| Crystal | Symmetry | Method | Result |
|---|---|---|---|
| Ba₂NbO₄ | I4/mmm | r2SCAN | photon-energy span of the optically clear window above the lowest-lying plasmon mode 2.45 eV; energy width of the hyperbolic regime 0.36 eV; chroma C* 13; CIELAB L* 31; a* 0.00; CIE b* -13 |
| Ag₂CdO₄ | I4₁/amd | DD-r²SCANH with spin-orbit coupling | offset of the lowest direct gap above the band gap computed with DD-r²SCANH 0.30 eV |